the zirconium tantalum oxide Zr<sub>6</sub>Ta<sub>2</sub>O<sub>17</sub> (No. 46) was studied in r2SCAN, where its calculated density equals 7.20 g/cm3, its ΔE vs. competing phases equals 10 meV per atom and its cohesion energy equals 7.48 eV atom⁻¹.
Within r2SCAN, the rubidium aluminum oxide Rb<sub>5</sub>AlO<sub>4</sub> (No. 14) is found to have a calculated density of 3.95 g/cm3, a ΔE vs. competing phases of -4 meV per atom and a cohesion energy of 3.67 eV atom⁻¹.
Hg2In3 (I-43d) was studied in r2SCAN, where its calculated density equals 8.92 g/cm3, its ΔE vs. competing phases equals 62 meV per atom, its cohesion energy equals 1.58 eV atom⁻¹ and its total density of states (TDOS) at E<sub>F</sub> equals 0.45 per eV per atom.
Within r2SCAN+rVV10, the thallium barium tin telluride Tl<sub>2</sub>BaSnTe<sub>4</sub> (No. 121) is found to have a calculated density of 6.95 g/cm3, a ΔE vs. competing phases of 0 meV per atom and a cohesion energy of 3.32 eV atom⁻¹.
As measured, CoSbS (Pca21) has a density of 7.02 g/cm³ (willyamite). Within r2SCAN+rVV10, CoSbS (No. 29) is found to have a calculated density of 7.17 g/cm3 and a cohesion energy of 4.00 eV atom⁻¹.
Within r2SCAN, the rhodium sulfide Rh<sub>2</sub>S (No. 225) is found to have a calculated density of 9.18 g/cm3, a ΔE vs. competing phases of 215 meV per atom, a cohesion energy of 4.77 eV atom⁻¹ and a total density of states (TDOS) at E<sub>F</sub> of 0.90 per eV per atom.
Within optB86b-vdW, Ge3SiS8 (I-4) is found to have a calculated density of 2.96 g/cm3 and a ΔE vs. competing phases of 6 meV per atom.
Within r2SCAN, the silver zinc antimonide AgZnSb (No. 215) is found to have a calculated density of 7.90 g/cm3, a cohesion energy of 2.25 eV atom⁻¹ and a total density of states (TDOS) at E<sub>F</sub> of 0.174 per eV per atom.
Be<sub>2</sub>Si<sub>2</sub>C<sub>3</sub> (No. 119) was studied in r2SCAN, where its calculated density equals 2.99 g/cm3, its ΔE vs. competing phases equals 173 meV per atom and its cohesion energy equals 5.80 eV atom⁻¹.
In the lab, WS2 (R3m) shows a density of 7.73 g/cm³ (3R). Within rev-vdW-DF2, 3R-WS2 (R3m) is found to have a calculated density of 7.62 g/cm3 and a ΔE vs. competing phases of -892 meV per atom.
TlIn4 (I4/m) was studied in r2SCAN+rVV10, where its calculated density equals 8.36 g/cm3, its ΔE vs. competing phases equals 22 meV per atom, its cohesion energy equals 2.57 eV atom⁻¹ and its total density of states (TDOS) at E<sub>F</sub> equals 0.42 per eV per atom.
InGe2Te4 (R-3m) was studied in rev-vdW-DF2, where its calculated density equals 6.29 g/cm3, its ΔE vs. competing phases equals 18 meV per atom and its total density of states (TDOS) at E<sub>F</sub> equals 0.35 per eV per atom.
Na<sub>2</sub>GeBrCl<sub>3</sub> (No. 8) was studied in r2SCAN+rVV10, where its calculated density equals 2.82 g/cm3, its ΔE vs. competing phases equals 23 meV per atom and its cohesion energy equals 3.21 eV atom⁻¹.
Within r2SCAN+rVV10, the rubidium beryllium tin telluride Rb<sub>2</sub>BeSnTe<sub>4</sub> (No. 15) is found to have a calculated density of 4.60 g/cm3, a ΔE vs. competing phases of 23 meV per atom and a cohesion energy of 3.11 eV atom⁻¹.
Within r2SCAN, the hafnium tungsten carbide HfWC<sub>2</sub> (No. 194) is found to have a calculated density of 14.35 g/cm3, a cohesion energy of 8.00 eV atom⁻¹ and a total density of states (TDOS) at E<sub>F</sub> of 0.025 per eV per atom.
As measured, NaIO3 (Pnma) has a density of 4.28 g/cm³. Within r2SCAN, NaIO<sub>3</sub> (No. 62) is found to have a calculated density of 4.45 g/cm3, a ΔE vs. competing phases of -95 meV per atom and a cohesion energy of 3.13 eV atom⁻¹.